- single P-for-Zr substitution 4.3 Å under the terminating Si plane of ZrSi₂(021), axes c < a < b, P relaxes off the site: r2SCAN+rVV10 on rescaled rev-vdW-DF2 geometries (remark: the same calculation in rev-vdW-DF2 missed its lab check on pure metals) substitutional impurity formation energy (μ_P set by gaseous PH₃ minus 3/2 H₂, μ_Zr by bulk solid Zr) 4.44 eV
- the aqueous conversion of [Cu(C3H4N2)(OH)(H2O)3]⁺ (square pyramidal, doublet, ligand bound by 1 ring N, protonated at ring N) to [Cu(C3H4N2)(OH)(H2O)2]⁺ (square planar, doublet, ligand bound by 1 ring N, protonated at ring N), balanced by liquid water; ligand, in any protonation state: imidazole: ωB97M-V/SMD//B3LYP-D4 with no outer waters (remark: not checked against measurements) standard free energy change ΔG° at 25 °C 2.6 kJ mol⁻¹
- aqueous cleavage of the Si-B bond of SiH2(OH)-BH3⁻ (a cluster model of boron-doped silicon) by F⁻, direct reaction in 1 M etchant without forming an adduct, 3 extra explicit solvent waters: ωB97M-V/SMD//B3LYP-D4 (remark: this method missed its lab check; continuum solvation is poor at so high a charge) electronic part (gas phase) of the Gibbs activation barrier at 25 °C 351.6 kJ mol⁻¹, implicit-solvent correction to the activation free energy at 25 °C -257.3 kJ mol⁻¹, zero-point vibrational energy (ZPVE) contribution to the Gibbs energy of activation at 25 °C 4.5 kJ mol⁻¹, finite-temperature enthalpy correction to the Gibbs free energy barrier (without ZPVE) at 25 °C -6.9 kJ mol⁻¹, entropic contribution (−TΔS‡) to the Gibbs free energy of activation at 25 °C 66.2 kJ mol⁻¹
- a-SiO₂ with 4.1 OH/nm², reaction O-H* + O-AlMe2* → (O)2AlMe* + CH4 (later ligand exchange; following O-H* + AlMe3 → O-AlMe2* + CH4; the grafted Al is bonded to one O and one OH of the surface), cell cross-section 1.45 nm² parallel to the surface: transition-state theory on rev-vdW-DF2//r2SCAN+rVV10 (remark: r2SCAN+rVV10 missed its lab check on barriers; a higher saddle may lie on the way; one patch of a glass that a learned potential made) log₁₀ of the first-order rate constant for barrier crossing at 100 °C, in s⁻¹ 6.1, log₁₀ of the first-order rate constant for barrier crossing at 200 °C, in s⁻¹ 7.4, log₁₀ of the first-order rate constant for barrier crossing at 300 °C, in s⁻¹ 8.3, log₁₀ of the first-order rate constant for barrier crossing at 400 °C, in s⁻¹ 8.9
- t-ZrO₂, Fe in an interstitial position: G₀W₀@r2SCAN + r2SCAN relaxation energies (remark: a lower state may be missing; less sure for a partly filled d or f shell; the host's gap may be too narrow; not converged with the cell's size; not checked against measurements) triple donor level (3+/2+) above Ev 2.69 eV
- Ag on free-standing pristine graphene under +2% biaxial strain (tensile): HSE06+rVV10 on r2SCAN+rVV10 geometries (remark: the same calculation in r2SCAN+rVV10 missed its lab check) −ΔE_ads at the most stable site, relative to the free atom 0.18 eV, transition-state energy relative to the isolated atom, for passage through the sheet 11.42 eV
- (2×1) Si(100) with H on every dimer atom, one each, etch step (*Si)2(*SiH)SiF + H2O(g) → (*Si)(*SiH)SiF(OH) + *SiH (H2O breaking the Si-Si back bond), simulation cell with a 1.18 nm² cross-section parallel to the surface: transition-state theory on ωB97M-V//r2SCAN+rVV10 (remark: r2SCAN+rVV10 missed its lab check on barriers) log10 of the rate in s⁻¹ at which a free site reacts over the barrier with the gas at 1 Torr, 25 °C -16.7, log10 of the rate in s⁻¹ at which a free site reacts over the barrier with the gas at 1 Torr, 250 °C -8.6, log10 of the rate in s⁻¹ at which a free site reacts over the barrier with the gas at 1 Torr, 600 °C -4.1, log10(k/s⁻¹) from the adsorbed state at 25 °C -12.7, log10(k/s⁻¹) from the adsorbed state at 250 °C -2.4, log10(k/s⁻¹) from the adsorbed state at 600 °C 3.1
- Mo(110) with 8.0 F/nm² on the terrace, etch step *MoF3 + *F → MoF4(g) (the Mo is an adatom, and takes F from the terrace), simulation cell with a 1.12 nm² cross-section parallel to the surface: rev-vdW-DF2//r2SCAN+rVV10 (remark: not checked against measurements; the open-shell product is less sure) net reaction energy after product desorption 3.43 eV, ΔE_des of the gaseous product 3.70 eV